PW91 run on Al2GdO6Y (No. 155) (remark: doubtful: it includes the strain energy of another functional's geometry) finished: energy relative to the composition-weighted average of YAlO3 and GdAlO3 in their R-3c forms = 0.837 meV/atom
revPBE run on GePt2Si(110) surface (No. 26), film thickness 9.3 Å finished: theoretical E_gap = 0.00 eV